An O atom (bonded to 2 In and 1 Zn; 2.98 Å from the defect) at an O vacancy holding one H (charge -1; as H on metal; the missing O was bonded to 1 In and 3 Zn; nearest metals In at 1.6 Å, In at 1.8 Å, Zn at 2.0 Å, Zn at 3.6 Å and In at 3.9 Å) in amorphous InGaZnO4 cooled from the melt at 270 K/ps was studied in DFT-r2SCAN (remark: not checked against measurements; a learned potential made the glass; metals trap two of the electrons, and in HSE06 such forms are almost never as stable as charge +1; includes a lasting rearrangement of the glass; without the cell's charged background, about 0.2 eV higher per unit of positive charge; with the core hole its sign may differ), where its ΔE_B(O 1s, initial state) with respect to the pristine-film O average equals -0.35 eV and its defect-induced initial-state shift in the O 1s binding energy of the same atom equals -0.02 eV.